V_O–2H complex near the interface of a-HfO₂ on a-SiO₂ (0.3 Å into the amorphous HfO2 from interface 1) was studied in HSE (remark: one site in one model; a lower structure may be missing; not checked against measurements), where its Eb (positive = bound) vs. 2 isolated interstitial H atoms 4.0 Å into a-SiO₂, EF at midgap of a-HfO₂ equals 1.11 eV.